{"compound": "monoclinic Sr₂ScSbO₆", "space_group": "P2₁/c", "method": "r2SCAN", "shear modulus [GPa]": 88.5, "Young's modulus [GPa]": 224, "Poisson ratio": 0.27, "density [g/cm³]": 5.58, "hydrostatic bulk modulus [GPa]": 159, "universal anisotropy index": 0.04, "experiment": "Sr2ScSbO6 (tetragonal): density 5.49 g/cm³"}
{"compound": "hexagonal LaIr₆Si₄", "space_group": "P6̄m2", "method": "r2SCAN", "formation energy [eV per atom]": -0.89}
{"compound": "Ir2VGa", "space_group": "I4/mmm", "method": "r2SCAN", "plasma frequency [eV]": 3.75, "rms Fermi velocity [×10⁵ m/s]": 3.53, "resistivity times mean free path [×10⁻¹⁶ Ω m²]": 15.3, "lowest plasma frequency [eV]": 2.64, "highest plasma frequency [eV]": 5.31, "resistivity times mean free path along best axis [×10⁻¹⁶ Ω m²]": 8.68}
{"compound": "trigonal La₃N₂Se", "space_group": "P3̄m1", "method": "r2SCAN", "reflectance (450 nm) [%]": 25, "reflectance (550 nm) [%]": 19, "reflectance (633 nm) [%]": 11, "reflectance (650 nm) [%]": 10}